{"compound": "InN₆Sc₂Y₃", "space_group": "Cmmm", "system": "(010)-oriented surface, 7.1 Å film", "method": "DFT-r2SCAN", "ionization energy [eV]": 3.43}
{"compound": "Ag₇Sn", "space_group": "Fm3̄m", "system": "neutral silver-site vacancy (next to 10 Ag and 2 Sn), 32-atom cell, Ag-rich", "method": "DFT-HSE06", "remark": "doubtful: it includes the strain energy of another functional's geometry", "formation enthalpy [eV]": 0.70}
{"compound": "C₄HgN₄S₄Zn", "space_group": "P1", "method": "DFT-r2SCAN", "a [Å]": 4.592, "lattice parameter b [Å]": 8.196, "c [Å]": 8.196}
{"compound": "AlCa₂Zn₃", "space_group": "P6₃/mmc", "system": "magnesium on the zinc site, 1 in 18", "method": "r²SCAN+SOC", "remark": "doubtful: it includes the strain energy of another functional's geometry", "ΔE_sub [eV]": 0.42}
{"compound": "La₈P₃Se₅", "space_group": "R3̄m", "method": "optB88-vdW", "density of states within about 0.4 eV of the Fermi energy [states/eV per atom]": 0.455}
{"compound": "RuSiU", "space_group": "Pnma", "system": "lutetium on the uranium site, 1 in 8", "method": "DFT-PBEsol", "remark": "doubtful: the cells may be in different spin or electronic states, so their differences needn't come from the stated change", "a [Å]": 7.275, "lattice parameter b [Å]": 4.065, "c [Å]": 6.679, "mean dopant–neighbour distance over the 13 closest atoms [Å]": 3.011, "volumetric strain based on volume per atom [%]": 1.577}
{"compound": "NiRh₃", "space_group": "I4/mmm", "method": "DFT-PBEsol", "a [Å]": 3.708, "c [Å]": 7.451, "crystal density [g cm⁻³]": 11.91, "average nearest-neighbor distance [Å]": 2.622, "minimum atomic pair distance r_min [Å]": 2.622}
{"compound": "D019 Ir₃W", "system": "silver on the tungsten site, 1 in 6", "method": "TASK", "density of states within about 0.4 eV of the Fermi energy [states/eV per atom]": 0.506}
{"compound": "orthorhombic Cu2GeSe3", "space_group": "Imm2", "system": "As substituting for Se (next to 3 Cu and 1 Ge), 1 in 15", "method": "DFT-PBEsol", "remark": "doubtful: it relaxed to a cell whose proportions differ from the given one's by over 8%", "density of states within about 0.4 eV of the Fermi energy [states/eV per atom]": 0.247}
{"compound": "AlBiO₆Sr₂", "space_group": "I4/m", "system": "neutral oxygen-site vacancy (6-fold site), 30-atom cell, from the pure elements", "method": "DFT-r2SCAN", "formation enthalpy [eV]": 2.83}
{"compound": "CrMgO₃", "space_group": "R3̄", "system": "(0001)-oriented surface, 9.1 Å film", "method": "DFT (LDA)", "work function φ [eV]": 6.36}
{"compound": "Fe₂NiPt", "space_group": "I4̄m2", "system": "(100)-oriented surface, 7.3 Å film", "method": "DFT-r2SCAN", "work function φ [eV]": 4.60}
{"compound": "Mo₄Nb₄W₃", "space_group": "C2/m", "method": "DFT-HSE06", "density of states within about 0.4 eV of the Fermi energy [states/eV per atom]": 0.435}
{"compound": "HfPtZn", "space_group": "Cmcm", "system": "(100) surface, 6.5 Å film", "method": "SG4", "remark": "doubtful: it includes the strain energy of another functional's geometry", "surface formation energy [J/m²]": 2.12}
{"compound": "Pb₂S₃SeSn₂", "space_group": "P4mm", "system": "(110)-oriented surface, 5.9 Å film", "method": "HISS+SOC", "electron affinity [eV]": 2.98}
{"compound": "Ca3As2P", "space_group": "P-62m", "system": "neutral Ca vacancy (site 2 of 2), 36-atom cell, from the pure elements", "method": "DFT-HSE06", "remark": "doubtful: it includes the strain energy of another functional's geometry", "formation enthalpy [eV]": 4.59}
{"compound": "Al₃Ru₂", "space_group": "I4/mmm", "method": "vdW-DF3-opt1", "density of states within about 0.4 eV of the Fermi energy [states/eV per atom]": 0.330}
{"compound": "FeNi₅", "space_group": "Cmmm", "system": "(010)-oriented surface, 10.4 Å film", "method": "DFT-PBEsol", "density of states within about 0.2 eV of the Fermi energy [states/eV per atom]": 0.991, "largest on-site spin moment [Bohr magnetons]": 2.776}
{"compound": "AuCsH₃", "space_group": "I4/mmm", "system": "strontium on the cesium site, 1 in 6", "method": "DFT-r2SCAN", "ΔE_sub [eV]": 0.50}
{"compound": "HfN₅Ti₃V", "space_group": "Cm", "method": "DFT-r2SCAN", "a [Å]": 10.01, "lattice parameter b [Å]": 3.034, "c [Å]": 7.430}
{"compound": "InGaF6", "space_group": "P-31c", "system": "neutral O interstitial, 48-atom cell, from the pure elements", "method": "DFT-HSE06", "remark": "doubtful: it includes the strain energy of another functional's geometry", "formation enthalpy [eV]": 3.02}
{"compound": "Mg2YPd4Al", "space_group": "R-3m", "method": "DFT-PBEsol", "density of states within about 0.2 eV of the Fermi energy [states/eV per atom]": 0.407}
{"compound": "NiTiZr₂", "space_group": "P4mm", "system": "(110)-oriented surface, 4.4 Å film", "method": "DFT (LDA)", "work function φ [eV]": 4.07}
{"compound": "AuY₂Zn₅", "space_group": "P2₁/m", "system": "neutral zinc-site vacancy (5-fold site), 32-atom cell", "method": "DFT-r2SCAN", "mean radial shift ⟨Δr⟩ of the defect's first neighbours (negative if inward) [Å]": -0.073, "maximum change in position of a host atom [Å]": 0.136}
{"compound": "NbNiSn", "space_group": "F-43m", "system": "(110) surface, 6.3 Å film", "method": "optB86b-vdW", "remark": "doubtful: it includes the strain energy of another functional's geometry", "surface formation energy [J/m²]": 1.70}
{"compound": "Ga₄HgSb₄Te", "space_group": "R3m", "system": "(112̄0)-oriented surface, 6.5 Å film", "method": "DFT-PBEsol", "electron affinity [eV]": 4.55}
{"compound": "BrCoTe", "space_group": "Pmmn", "system": "2D slab, 1 layer", "method": "DFT-r2SCAN", "work function φ [eV]": 5.98}
{"compound": "Sr6PtBi2", "space_group": "P-62m", "method": "DFT-r2SCAN", "E_f [eV per atom]": -0.81}
{"compound": "Ti3MnPd4", "space_group": "P4/mmm", "method": "DFT-PBEsol", "density of states within about 0.2 eV of the Fermi energy [states/eV per atom]": 0.659, "G_VRH [GPa]": 46.79, "E_VRH [GPa]": 129.5, "C11 [GPa]": 223.6, "C12 [GPa]": 177.8, "C13 [GPa]": 163.4}
{"compound": "CaNi₂O₅", "space_group": "Pmmn", "system": "(100)-oriented surface, 8.9 Å film", "method": "r²SCAN+rVV10", "ionization energy [eV]": 4.52}
{"compound": "Ba₃InO", "space_group": "R3̄m", "system": "tin on the indium site, 1 in 7", "method": "DFT-HSE06", "density of states within about 0.4 eV of the Fermi energy [states/eV per atom]": 0.627}
{"compound": "PtTe₄Y₅", "space_group": "I4/mmm", "method": "DFT-PBEsol", "G_VRH [GPa]": 34.68, "E_VRH [GPa]": 89.31, "C11 [GPa]": 108.0, "C12 [GPa]": 68.44, "C13 [GPa]": 39.32, "C33 [GPa]": 121.0}